Computed values

r2SCAN meta-GGA run on Tl3PaV2S6 (C2/m, #12) finished: nearest neighbours (V–S) = 2.55 Å, nearest neighbours (Pa–S) = 2.65 Å, nearest neighbours (Tl–S) = 3.16 Å
r2SCAN meta-GGA run on W2RuB2 (P4/mnc, #128) finished: states at the Fermi level per eV per atom of its element (W 5d) = 0.37, states at the Fermi level per eV per atom of its element (Ru 4d) = 0.45, states at the Fermi level per eV per atom of its element (B 2p) = 0.049
r2SCAN meta-GGA run on MnGa2PoO8 (Cmmm, #65) finished: electron density of states mass = 0.35 m_e, effective density of conduction states at 300 K = 5.3e+18 per cm³, distance to the next conduction band of its spin = 1.52 eV, hole mass = 3.5 m_e, hole density of states mass = 3.9 m_e, effective density of valence states at 300 K = 1.9e+20 per cm³
r2SCAN meta-GGA run on K4V2O3(SO4)4 (P-1, #2) finished: electron density of states mass = 26 m_e, effective density of conduction states at 300 K = 3.4e+21 per cm³, distance to the next conduction band = 0.00 eV, hole density of states mass = 14 m_e, effective density of valence states at 300 K = 1.3e+21 per cm³, distance to the next valence band = 0.00 eV